Calculated properties

TiNb₂TaC₄ [P2/m], substitutional tungsten impurity at the tantalum site, 1 in every 4 substituted; DFT-PBEsol; substitutional energy 1.49 eV
In₃Ga₂P₂As₃ [R3m]; SCAN (remark: doubtful: it includes the strain energy of another functional's geometry); ΔHf -0.32 eV per atom
SiC₃ [Cm]; DFT (r2SCAN); mean separation ⟨d⟩ between silicon and its 4 closest neighbors 1.818 Å; mean separation ⟨d⟩ between carbon and its 4 closest neighbors 1.731 Å
ErAs [Fm-3m], (110) surface, 4.0 Å film; DFT-PBEsol (remark: not the ground state); surface energy σ 1.11 J m⁻²
InAlGa₂O₆ [R3]; PW91; ΔH_mix relative to InGa₃O₆ (R3) and InAl₃O₆ (R3) -1.417 meV per atom
GeSi₂ [C2/m]; HSE06@PBE; calculated lowest direct bandgap 1.100 eV
ZrTaWMoAl12 [Pmm2]; AM05; near-Fermi-level density of states (DOS, window half-width ≈ 0.4 eV) 0.322 states/eV per atom
molysite (FeCl₃), free-standing 2D crystal, thickness of 2 layers; r2SCAN+rVV10 (remark: not the ground state); highest spin magnetic moment among all atomic sites 3.994 Bohr magnetons
Sc₄AlInN₆ [Cmmm], neutral nitrogen vacancy defect (site 1 of 4), periodic cell with 24 atoms; DFT-PBE (remark: doubtful); total spin moment ms of the cell 0.101 Bohr magnetons; highest spin magnetic moment among all atomic sites 0.012 Bohr magnetons
AlBNP [R3m], neutral phosphorus self-interstitial, 28-atom supercell, elemental reference states; DFT (LDA) (remark: doubtful: it includes the strain energy of another functional's geometry); ΔEf 5.08 eV
MoTaSTe₃ [P3m1], substitutional bismuth impurity at the tellurium site (site 3 of 3), doped with 16.7% bismuth; WC (remark: doubtful); near-Fermi-level density of states (DOS, window half-width ≈ 0.4 eV) 0.615 states/eV per atom
SnGeSSe [R3m], neutral tin vacancy defect, periodic cell with 28 atoms; DFT (r2SCAN); avg. 1NN radial relaxation around the defect (+ outward, − inward) 0.141 Å; maximum change in position of a host atom 0.277 Å
Sn₄SiC₄Ge [I4̄]; DFT-PBE; calculated density 6.105 g/cm^3; mean nearest-neighbour (NN) spacing 2.115 Å; unit-cell edge length a 8.118 Å; unit cell dimension c 5.148 Å; mean separation ⟨d⟩ between silicon and its 3 closest neighbors 1.944 Å; mean separation ⟨d⟩ between tin and its 3 closest neighbors 2.250 Å
3C-SiC, (110) face, 9.2 Å thick hydrogen-passivated film; DFT-PBE; electron affinity χ 3.09 eV
BaCr2As2 [I4/mmm], (101) surface, 7.6 Å film; DFT (r2SCAN) (remark: not the ground state); near-Fermi-level density of states (DOS, window half-width ≈ 0.2 eV) 0.431 states/eV per atom; spin polarization near the Fermi level -8.53 %; highest spin magnetic moment among all atomic sites 2.842 Bohr magnetons
TaNb3Ru4, (010) film, about 12 Å thick (on the ordered crystal's own axes), with Ti for the outermost Nb; DFT (r2SCAN); work function 3.61 eV
ordered PtGe₀.₂₅Si₀.₇₅ [P2₁/m], substitutional silver impurity at the platinum site (next to 2 Ge, 4 Pt and 4 Si), doped with 12.5% silver; DFT (r2SCAN); unit-cell edge length a 8.328 Å; b lattice parameter 3.632 Å; unit cell dimension c 8.322 Å; average nearest-neighbor distance at the 10-coordinate dopant site 2.763 Å; change in average atomic volume 1.641 %
Mo₃ReS₈, free-standing 2D crystal; PBE+SOC; near-Fermi-level density of states (DOS, window half-width ≈ 0.4 eV) 0.297 states/eV per atom
MgZnSi₂N₄ [P2₁], neutral magnesium antisite on the zinc site, 32-atom supercell, elemental reference states; DFT-PBEsol; ΔEf -1.54 eV
Ni₃Al₄ [C2/m], (001) face, 13.7 Å thick film; DFT-PBE; near-Fermi-level density of states (DOS, window half-width ≈ 0.2 eV) 0.548 states/eV per atom
ordered SnS₀.₂₅Se₁.₇₅ [Pm]; PBE+D3(BJ); ΔHf -0.39 eV per atom
PtSeTe [P-3m1]; PBEsol+SOC; near-Fermi-level density of states (DOS, window half-width ≈ 0.4 eV) 0.412 states/eV per atom
HfTi2 [C2/m], (100) surface, 9.7 Å film; BLYP (remark: doubtful: it includes the strain energy of another functional's geometry); surface energy σ 1.34 J m⁻²
TaNbW₂S₈ [P1]; PBE+D3(BJ); calculated density 6.976 g/cm^3; mean nearest-neighbour (NN) spacing 2.420 Å; unit-cell edge length a 6.188 Å; b lattice parameter 6.463 Å; unit cell dimension c 6.473 Å; mean separation ⟨d⟩ between tantalum and its 6 closest neighbors 2.448 Å